RPBE molecular dynamics gives one impact of a neutral 25 eV Ar atom on HfO₂(-111) (monoclinic, fluorinated, 18.3 F/nm²) (incident along the normal, aimed at a point 0.1 Å from the highest atom, which is F, on a line that passes 0.08 Å from F 1.8 Å above the top and 0.69 Å from Hf at the top, slab at 0 K) (remark: not checked against measurements; the slab relaxed to another structure in this functional; one trajectory, not a mean) a number of the slab's bonds left broken (between the atoms that remain, after relaxing) of 2 and a number of new bonds in the slab (between the atoms that remain, after relaxing) of 7.

r2SCAN molecular dynamics predicts that one impact of a neutral 8 eV He atom on bare W(100) (incident along the normal, on a line that passes 0.77 Å from W at the top and 1.23 Å from W 1.5 Å below the top, slab at 0 K) (remark: not checked against measurements; one trajectory, not a mean) has a number of substrate bonds left broken of 0.00.

r2SCAN molecular dynamics gives one impact of a neutral 6.8 eV Xe atom on bare Pt(111) (incident at 45° from the normal, on a line that passes 1.34 Å from Pt at the top and 1.03 Å from Pt at the top, slab at 0 K) (remark: not checked against measurements; one trajectory, not a mean) a number of substrate bonds left broken of 0.00.